PET-OMAD-S (machine-learned potential) run on ordered Ta0.25Nb1.75N3 (space group Pm) finished: heat of formation = -1.16 eV atom⁻¹
PET-MAD-S 1.6 (machine-learned potential) run on MgZnGa (space group C2/m) finished: heat of formation = -0.14 eV atom⁻¹